{"compound": "B₁₀BeMn₈O₂₄SiTe₂", "space_group": "P-4, #81", "method": "r2SCAN+U", "formation enthalpy [eV/atom]": -2.38}
{"compound": "CaCd₂Cl₆", "space_group": "C2/m, #12", "method": "r2SCAN", "formation enthalpy [eV/atom]": -1.82}
{"compound": "Cu2MoO3", "space_group": "P21/m", "method": "r2SCAN", "formation enthalpy [eV/atom]": -1.34}
{"compound": "Bi₂Ni₄S", "space_group": "P-1, #2", "method": "r2SCAN+rVV10", "formation enthalpy [eV/atom]": -0.12}
{"compound": "NbS₆SiSn₂", "space_group": "P-1, #2", "method": "r2SCAN+rVV10", "formation enthalpy [eV/atom]": -0.76}
{"compound": "BeF2", "space_group": "P42/m", "experiment": "BeF2 (quartz type, P3121): formation enthalpy = -1026.8 kJ/mol (298 K)", "method": "r2SCAN0", "formation enthalpy [eV/atom]": -3.59}
{"compound": "Sr2Co2ScN3", "space_group": "Cmcm", "method": "r2SCAN", "formation enthalpy [eV/atom]": -0.82}
{"compound": "CaPd5C3", "space_group": "P4/mmm", "method": "r2SCAN", "formation enthalpy [eV/atom]": 0.10}
{"compound": "CaIr₃", "space_group": "P3m1, #156", "method": "r2SCAN", "formation enthalpy [eV/atom]": -0.36}
{"compound": "Ca₂F₆Ti", "space_group": "Immm, #71", "method": "r2SCAN+U", "formation enthalpy [eV/atom]": -3.95}
{"compound": "MnO₅RhZr", "space_group": "P2₁/c, #14", "method": "r2SCAN+U", "formation enthalpy [eV/atom]": -2.34}
{"compound": "Au₂S₄Sc₂Sn", "space_group": "Cm, #8", "method": "r2SCAN+rVV10", "formation enthalpy [eV/atom]": -1.29}
{"compound": "NbS₅Y₂", "space_group": "P1, #1", "method": "r2SCAN+rVV10", "formation enthalpy [eV/atom]": -1.93}
{"compound": "MgNi2H3", "space_group": "Cmce", "method": "r2SCANh", "formation enthalpy [eV/atom]": -0.22}
{"compound": "Ag3InGeO5", "space_group": "C2/m", "method": "r2SCAN", "formation enthalpy [eV/atom]": -1.06}
{"compound": "BaMgSe₆Sn₂", "space_group": "C2/c, #15", "method": "r2SCAN+rVV10", "formation enthalpy [eV/atom]": -1.02}
{"compound": "BaGeO₂", "space_group": "Pbcm, #57", "method": "r2SCAN", "formation enthalpy [eV/atom]": -2.28}
{"compound": "Ba2CaY2C3", "space_group": "P-1", "method": "r2SCAN", "formation enthalpy [eV/atom]": -0.22}
{"compound": "AsO₄W", "space_group": "C2/m, #12", "method": "r2SCAN", "formation enthalpy [eV/atom]": -1.83}
{"compound": "BLaNi", "space_group": "C2/m, #12", "method": "r2SCAN", "formation enthalpy [eV/atom]": -0.26}
{"compound": "GePt₄", "space_group": "P-1, #2", "method": "r2SCAN", "formation enthalpy [eV/atom]": -0.22}
{"compound": "Mo₂O₅Si", "space_group": "R32, #155", "method": "HSE06", "formation enthalpy [eV/atom]": -2.16}
{"compound": "O₄Ra₂Th", "space_group": "Pbca, #61", "method": "HSE06", "formation enthalpy [eV/atom]": -3.07}
{"compound": "Al₅Be₄In₄LiN₂₀Si₆", "space_group": "Pc, #7", "method": "HSE06", "formation enthalpy [eV/atom]": -1.02}
{"compound": "AlCuS₂", "space_group": "C222, #21", "method": "r2SCAN", "formation enthalpy [eV/atom]": -0.85}
{"compound": "Mo₂N₃Y", "space_group": "P-62m, #189", "method": "r2SCAN", "formation enthalpy [eV/atom]": -0.84}
{"compound": "N₃Ti₄Zn", "space_group": "P6₃/mmc, #194", "method": "r2SCAN", "formation enthalpy [eV/atom]": -1.55}
{"compound": "Co₂MnMo", "space_group": "F-43m, #216", "method": "r2SCAN", "formation enthalpy [eV/atom]": 0.15}
{"compound": "InN₃Ti₃", "space_group": "P4/nmm, #129", "method": "r2SCAN", "formation enthalpy [eV/atom]": -1.57}
{"compound": "Mn2CrSbS6", "space_group": "C2/c", "method": "r2SCAN+rVV10", "formation enthalpy [eV/atom]": -0.77}
{"compound": "Fe₂O₅SiSr", "space_group": "Cc, #9", "method": "r2SCAN+U", "formation enthalpy [eV/atom]": -2.44}
{"compound": "CuMgO₂", "space_group": "C2, #5", "method": "r2SCAN", "formation enthalpy [eV/atom]": -1.82}